Simulation summary

Within DFT (PBEsol), perovskite SrTiO3 with 2 La for Sr and 1 Sr vacancy in 4 formula units (lowest arrangement found, stress-free, space group Amm2, pseudocubic axes a ≤ b ≤ c) (remark: not checked against measurements; omits the quantum motion that keeps real SrTiO3 non-polar; includes local shifts around the defects) is found to have a mean polar off-centring of titanium along the a axis of 0.000 Å, an average polar displacement of Ti along b of 0.054 Å and a mean polar off-centring of titanium along the c axis of 0.000 Å. an isolated pair of neutral Na and Tc atoms (lowest electronic state found, head-on collision, by centre-of-mass energy) was studied in scalar-relativistic LDA (remark: not checked against measurements), where its closest-approach distance at 1000 eV equals 0.4897 Å and its closest-approach distance at 3000 eV equals 0.3215 Å. Within ωB97X-D3(BJ), gaseous Bi(OtBu) (name: (tert-butoxo)bismuth) is found to have a Bi–O distance of 2.059 Å. The etch step (*Si)2(*SiBr)SiBr + Br(g) → (*Si)2SiBr2 + *SiBr• (Br• breaking the Si-Si dimer bond) on (2×1)-reconstructed Si(100) carrying one Br on every dimer atom (periodic surface cell, 1.18 nm² in area) was studied in HSE06-D3(BJ)//r2SCAN+rVV10 with a ωB97M-V cluster correction (remark: not checked against measurements; without the halogen atom's spin-orbit coupling), where its adsorption energy of the reactant in the initial state, negative when bound equals -0.25 eV. a two-atom system of uncharged K and Cr in free space (most stable electronic state found within the spin-unrestricted approach) was studied in scalar-relativistic Hartree-Fock (remark: unlike r2SCAN's), where its N↑ − N↓ at 1.1 Å separation equals 5, its N↑ − N↓ at 1.2 Å separation equals 5, its N↑ − N↓ at 1.3 Å separation equals 5 and its N↑ − N↓ at 1.4 Å separation equals 5. the ninth transition state in the aqueous cleavage of the Si-N bond of Si(NH2)2F-NHSiH3 (a cluster model of silicon nitride) by water (helped by H2SO4) (3 further explicit waters, etchant at 1 mol/L, its parts already together, associative path; at this point: Si-N breaks) was studied in ωB97M-V/SMD//B3LYP-D4, where its Wiberg bond index of the Si–N bond to the leaving group equals 0.05, its intrinsic atomic orbital partial charge on the central silicon atom equals 1.90 e and its q_IAO(leaving N) equals -1.03 e. Within DFT (r2SCAN), a Ga atom (bonded to 4 O; 3.17 Å from the defect) at interstitial H (charge -1; as a hydroxyl; nearest metals Ga at 2.3 Å, Zn at 2.3 Å, In at 2.6 Å, Ga at 2.8 Å and Ga at 3.0 Å) in amorphous In-Ga-Zn oxide (In:Ga:Zn = 1:2:1) (remark: such values missed their lab check; a learned potential made the glass; it may ionize in a larger cell; metals trap two of the electrons, and in HSE06 such forms are almost never as stable as charge +1) is found to have a ⁷¹Ga quadrupolar coupling constant C_Q of 14.5 MHz and a quadrupolar asymmetry of 0.40. gaseous MnO(OH)2 (name: dihydroxooxomanganese) was studied in B2GP-PLYP-D3(BJ)//ωB97X-D3(BJ) (remark: not checked against measurements; spin-contaminated), where its IP_vert equals 10.33 eV, its EA_ad equals 2.59 eV and its negative-ion vertical detachment energy equals 3.15 eV.